Calculated properties

- Si(100)-(2×1):H (one H per dimer atom), reaction Si-H* + Si(NMe2)4 → Si-Si(NMe2)3* + HNMe2 (ligand exchange on a hydrogen-ended surface), simulation cell of area 1.18 nm²: r2SCAN+rVV10 (remark: the saddle covers only part of the step) H-N distance at the transition state (a bond that the reaction forms) 1.02 Å, Si-Si distance at the transition state (a bond that the reaction forms) 2.65 Å, Si-H distance at the transition state (a bond that the reaction breaks) 2.68 Å, Si-N distance at the transition state (a bond that the reaction breaks) 2.38 Å